DFT results

compound	system	method	remark	segregation energy from the ninth atomic layer to the third atomic layer (between the dimer rows) (negative if favourable) [eV]	segregation energy from the ninth atomic layer to the sixth atomic layer (negative if favourable) [eV]
clean Si(001)-2×1 with its top two layers of Ge	neutral Te atom on Si's site, surface cell area 2.36 nm²	RPBE//r2SCAN+rVV10	r2SCAN+rVV10 missed its lab check; may include the trapping of the dopant's carrier	-0.95	-0.16